Simulation summary

With transition-state theory on HSE06-D3(BJ)//r²SCAN+rVV10, we obtain for the reaction O-H* + MoCl5 → O-MoCl4* + HCl at a full inhibitor layer of bis(dimethylamino)dimethylsilane (bound by SiMe2(NMe2)2 + H* → SiC4H12N* + C2H7N; 0.7 per nm²) on SiOCH, modeled as methylated amorphous SiO2 with 2.8 Si-CH3 and 1.4 OH per nm² (10 Pa gas pressure, 1.45 nm² cell) (remark: not checked against measurements; one patch of a glass that a learned potential made; the slab may have a lower form; with estimated vibrations) a Arrhenius activation energy of desorption of the gaseous product (400 °C) of 0.12 eV and a log10 of the rate constant of desorption of the gaseous product in s⁻¹ (400 °C) of 12.9. Calculations on a C atom (in C6H14N; bonded to 3 H and C; one of 4 alike) of the adsorbed product of the step SiH3(NiPr2) → SiH3* + NiPr2* on clean (0001) surface of ruthenium (surface coverage 0.99 nm⁻²) with RPBE ΔSCF on r²SCAN+rVV10 geometries (remark: its lab check passed, but had no case like this; the product may have lower forms; a charge-transfer final state, so the main line may lie higher) yield a core-level C 1s binding energy (from the Fermi level, calibrated to one measured line) of 284.77 eV. Calculations on an In atom (bonded to 5 O; 3.35 Å from the defect) at an O vacancy holding one H (charge +1; as H on metal; the missing O was bonded to 3 In; nearest metals In at 1.9 Å, In at 2.3 Å, In at 2.4 Å, In at 3.4 Å and In at 4.0 Å) in In2O3 (amorphous) with LAK on r²SCAN geometries (remark: such values missed their lab check, which had only other elements; a learned potential made the glass; the sign means little, as η is near 1) yield a quadrupole coupling C_Q of ¹¹⁵In of 180 MHz. Calculations on the pristine monoclinic ZrO2(-111) slab after adding 0.8 HCl per nm² as adsorbate (A = 1.33 nm² per surface cell) with r²SCAN+rVV10 yield a number of broken back bonds in the cell of 0.0. With DFT-r2SCAN, we obtain for an O atom (bonded to 2 Ga and 1 Zn; 3.72 Å from the defect) at an O vacancy (charge +2; the missing O was bonded to 1 Ga and 2 Zn; nearest metals Zn at 2.2 Å, Zn at 2.4 Å, Ga at 2.5 Å, Ga at 2.7 Å and Ga at 2.7 Å) in a-InGaZnO4 cooled at a rate of 270 × 10¹² K/s (remark: not checked against measurements; a learned potential made the glass; includes a lasting rearrangement of the glass; without the cell's charged background, about 0.2 eV higher per unit of positive charge; with the core hole its sign may differ) an initial-state O 1s binding-energy shift (relative to its element's mean in the defect-free film) of 0.05 eV and an initial-state O 1s binding-energy shift (relative to the same atom without the defect) of 0.07 eV. With DFT (LDA), we obtain for a bilayer of H-MoSTe (S-Mo-Te from the bottom) on MoSe2 sliding from AbA BcB to AbA CaC stacking (anion positions in capital letters, lowest plane first, strained to remove the lattice mismatch) (remark: not checked against measurements) a peak interlayer shear stress (out of AbA BcB stacking) of 805 MPa. Calculations on an O atom (neighbours Zn at 1.90 Å (which has 4 O), Zn at 1.91 Å (3 O), Zn at 1.93 Å (4 O); 2.94 Å from the defect) at an O vacancy holding two H (charge 0; as two H on metals; the missing O was bonded to 1 Ga and 3 Zn; nearest metals Zn at 1.6 Å, Ga at 1.9 Å, Zn at 1.9 Å, Zn at 3.0 Å and Zn at 3.2 Å) in Ga-Zn-O in the amorphous phase (Ga:Zn at. ratio 1:2) with HSE06 on r²SCAN geometries (remark: such values missed their lab check; a learned potential made the glass) yield a quadrupole coupling C_Q of ¹⁷O of 4.93 MHz and a field-gradient asymmetry η of 0.49. Calculations on a vacancy–Mn defect pair (Va_Ti–Mn_Ti) in C54 TiSi2 (minimum-energy geometry along the jump path) with DFT-r2SCAN (remark: not checked against measurements) yield a local moment on the solute of 2.1 μB and a change in the total moment from the defect of 1.6 μB. Calculations on an O atom (bonded to 2 In and 2 Zn; 2.37 Å from the defect) at an O vacancy holding one H (charge -1; as H on metal; the missing O was bonded to 4 In; nearest metals In at 2.2 Å, In at 2.4 Å, In at 2.5 Å, In at 2.6 Å and In at 2.6 Å) in a-In–Ga–Zn–O with cation ratio In:Ga:Zn = 10:1:1 with DFT-r2SCAN (remark: not checked against measurements; a learned potential made the glass; it may ionize in a larger cell; metals trap two of the electrons, and in HSE06 such forms are almost never as stable as charge +1; without the cell's charged background, about 0.2 eV higher per unit of positive charge; with the core hole its sign may differ) yield an initial-state O 1s binding-energy shift (relative to its element's mean in the defect-free film) of 0.46 eV and an initial-state O 1s binding-energy shift (relative to the same atom without the defect) of 0.28 eV. With r²SCAN ΔSCF, we obtain for an O atom (bonded to 1 Si at 1.63 Å and 1 Ti at 1.89 Å with an angle of 103°; 3.0 Å from the defect's centre; 2.1 Å into the amorphous SiO2 from the electrode's outer plane) at C on O's site (2.7 Å into the amorphous SiO2 from the electrode's outer plane) in a stack of amorphous SiO2 between TiN(001) electrodes with 1.7 more O per nm² (remark: atoms' shifts narrowly missed their lab check; one small model of the interface; atoms move off their sites; the oxide's binding energies are probably too high) a core-level O 1s binding energy (from the Fermi level, calibrated to one measured line) of 530.38 eV. Calculations on the gas-phase dissociation AlF3(PMe3) → AlF2(PMe3) + F with B2GP-PLYP-D3(BJ)//ωB97X-D3(BJ) (remark: not checked against measurements) yield a bond dissociation energy at 0 K of 7.08 eV. With one-shot HSE06 on r²SCAN+rVV10 orbitals and geometries, we obtain for a free-standing (100) slab of antipolar orthorhombic (Pbca) HfO2 with 6 cation layers (1 adsorbed HCl per face per 26 Å² surface unit cell, indices based on a 10.0 × 5.2 × 5.0 Å unit cell) (remark: not checked against measurements; sensitive to the arrangement of H; the k-mesh can miss a band edge) an electron affinity (from the bulk band edge, mean of both faces) of 3.23 eV. With CCSD(T)//ωB97X-D3(BJ), we obtain for the reaction Ru(O)H(g) + e⁻ → RuH(g) + O⁻(g) (remark: not checked against measurements; some of this molecule's thresholds have a large triples correction) a thermochemical threshold energy at 0 K of 3.59 eV. With DFT-r2SCAN, we obtain for Pca2₁ HfO2 with Y on 6.25% and Nb on 6.25% of the cation sites ((001) film with ε_xx = ε_yy = 0% in the film plane, one quasirandom Hf28Y2Nb2O64 supercell, monodomain, index 1 for the long axis, index 3 for the polarization direction relative to fluorite) (remark: not checked against measurements) an elastic constant C11 of 363 GPa, an elastic constant C22 of 403 GPa, an elastic constant C33 of 396 GPa, an elastic constant C23 of 130 GPa, an elastic constant C13 of 105 GPa and an elastic constant C12 of 138 GPa. Calculations on a V_O defect in the TaC(001)–m-HfO2(001)–TaC(001) sandwich (3-fold Hf-coordinated site in m-HfO2, 4.7 Å from the electrode's outermost plane at interface 2, 7.5×10¹³ cm⁻²) with DFT-r2SCAN (remark: one site in one model; the charge is unsure) yield a charge state at the electrode's Fermi level of 1 e. With DFT-r2SCAN, we obtain for Cr interstitial at the (111) intrinsic stacking fault in Si (Fd-3m, #227) (charge state +1) (remark: not checked against measurements) a segregation energy (on the lowest site in the fault, negative if bound) of 0.002 eV and a segregation energy (on the lowest site near the fault, negative if bound) of -0.010 eV. With r²SCAN+rVV10, we obtain for MoCl5 adsorbed on a full inhibitor layer of (dimethylamino)trimethylsilane (bound by SiMe3(NMe2) + H* → SiC3H9* + C2H7N; 2.5 per nm²) on disordered RuO2 layer on Ru(0001), with 3.8 OH per nm² (a model of ruthenium's native oxide) (1.57 nm² cell) (remark: one patch of a glass that a learned potential made) a shortest distance from the molecule's Cl to an inhibitor's H of 2.85 Å, a height of the precursor's Mo above the undisturbed layer's top heavy atom of 1.9 Å and a net Bader charge of the adsorbed molecule of -0.33 e. With PBEsol ΔSCF on r²SCAN+rVV10 geometries, we obtain for a C atom (bonded to 3 H and N; 5.1 Å above the adsorbate-free surface's top heavy atom; one of 4 alike) of intact adsorbed Sn(NMe2)4 on clean (110) surface of molybdenum (surface coverage 0.89 nm⁻²) (remark: its lab check passed, but had no case like this; at best metastable, as a reacted form is lower; the hole is probably overscreened in this small cell; a charge-transfer final state, so the main line may lie higher) a core-level C 1s binding energy (from the Fermi level, calibrated to one measured line) of 285.58 eV. Calculations on Y on Si's site in beta-Si3N4 (P63/m) (net spin 2 μB at charge +1 and 1 μB at charge 0) with DFT-HSE06 (remark: it has rearranged away from the named sites; such barriers missed their lab check, and real ones can be far lower) yield a classical capture barrier from the configuration-coordinate curves (hole capture at charge 0) of 0.05 eV and a Marcus capture barrier (hole capture at charge 0) of 0.06 eV. Calculations on the second transition state in the aqueous cleavage of the Si-Cl bond of Si(OH)3-Cl by HF2⁻ (3 further explicit waters, etchant at 1 mol/L, associative path; at this point: Si-Cl breaks) with B3LYP-D4/C-PCM yield a Si-Cl distance (bond to the leaving group) of 2.598 Å and a magnitude of the imaginary frequency of 95 cm-1. With B3LYP-D4/C-PCM with 12 explicit outer waters, we obtain for [Pt(NH3)(H2O)3]²⁺(aq) (SP-4 geometry, singlet spin state) a mean bond length from Pt to ammonia of 2.034 Å, a mean bond length from Pt to water of 2.056 Å, a number of hydrogen bonds donated to the outer waters of 8 and a number of hydrogen bonds accepted from the outer waters of 2. Calculations on ScH2 → ScH + H (gas phase) with PBE0-D3(BJ)//ωB97X-D3(BJ) (remark: not checked against measurements; a ground state's spin is unsure) yield a bond dissociation energy at 0 K of 2.73 eV. With ωB97X-D3(BJ), we obtain for gaseous Hf(vinyl)Cl3⁻ (doublet, anion of: trichloro(vinyl)hafnium) a zero-point energy of 1.189 eV. Calculations on C on O's site with added F near the interface of amorphous SiO2 on amorphous InGaZnO4 (model 2) (2.0 Å into the amorphous InGaZnO4 from interface 1) with HISS (remark: one site in one model; includes a wider rearrangement of the stack; an unsure charge correction; not checked against measurements) yield a binding energy (positive if bound) relative to a free F atom (charge +3 before and after) of 4.28 eV, a binding energy (positive if bound) relative to a free F atom (Fermi level at the VBM of amorphous InGaZnO4) of 0.56 eV and a binding energy (positive if bound) relative to a free F atom (Fermi level at mid-gap of amorphous InGaZnO4) of 2.33 eV. Calculations on the gas-phase dissociation Te(tBu)F⁻ → TeF⁻ + tBu with ωB97M-V//ωB97X-D3(BJ) (remark: not checked against measurements) yield a dissociation energy at 0 K of 0.99 eV. With ωB97M-V without VV10//ωB97X-D3(BJ), we obtain for gaseous AlCl2(AsH3) (name: (arsine)dichloroaluminium) (remark: not checked against measurements) a mean static electronic polarizability of 14.8 Å³. With DFT (LDA), we obtain for Pca2₁ ZrO2 with Zn on 3.12% and W on 3.12% of the cation sites (0 GPa, Zr30ZnWO64 quasirandom supercell, single configuration) (remark: not checked against measurements) a mean optical permittivity of 5.58. Calculations on [Fe(NH2OH)(H2O)5]²⁺(aq) (octahedral, quintet, ligand bound by 1 O on N, protonated at amine N; ligand, in any protonation state: hydroxylamine) with B3LYP-D4/C-PCM with 12 explicit outer waters yield a mean bond length from Fe to the ligand's O on N of 2.105 Å, a mean bond length from Fe to water of 2.173 Å, a number of hydrogen bonds donated to the outer waters of 12 and a number of hydrogen bonds accepted from the outer waters of 3. Calculations on one In adatom on free-standing graphene containing a V3 triple vacancy (at the preferred binding site) with r²SCAN+rVV10 yield a distance from the sheet's mid-plane of 0.16 Å, a Bader charge of In of 1.34 e, a Hirshfeld moment of In of 0.13 μB, a net spin moment of 3 μB and a shortest In-C distance of 2.03 Å. With ωB97M-V/SMD//B3LYP-D4, we obtain for the first intermediate in the aqueous cleavage of the B-O bond of B(OH)2-OSi(OH)3 (a cluster model of borosilicate glass) by HF (3 further explicit waters, etchant at 1 mol/L, associative path; at this point: adduct) a B-O Wiberg bond order (bond to the leaving group) of 0.78, an intrinsic atomic orbital charge on the central B of 0.96 e, an intrinsic atomic orbital charge on the leaving O of -0.91 e and a B-F Wiberg bond order (new bond) of 0.70. With r²SCAN+rVV10//rev-vdW-DF2, we obtain for the reaction 3 MoCl5(g) + SiCl4(g) + 19/2 H2(g) → Mo3Si(s) + 19 HCl(g) (remark: this method missed its lab check, putting depositions too far uphill) an electronic reaction energy of 4.10 eV, a reaction free energy with each gas at 1 bar (200 °C) of 0.30 eV, a reaction free energy with each gas at 1 bar (300 °C) of -0.50 eV and a reaction free energy with each gas at 1 bar (400 °C) of -1.28 eV. With rev-vdW-DF2//r²SCAN+rVV10, we obtain for WF6 adsorbed on fluorinated bixbyite Y2O3(111) with 3.1 bridging F per nm² (molecular adsorbate, areal density 0.52 nm⁻²) (remark: not checked against measurements) an adsorption energy (negative if bound) of -2.24 eV.